DFT results

[GGA-PBEsol] CuMnO2 (C2/m), Cd substituting for Mn, 1 in 9 (remark: not the ground state): energy of substitution = 1.24 eV